First-principles data

[r²SCAN+rVV10] 2H-molybdenum diselenide, Ti interstitial: shortest Ti–Se bond length, q = +2 = 2.57 Å, shortest Ti–Se bond length, q = +1 = 2.57 Å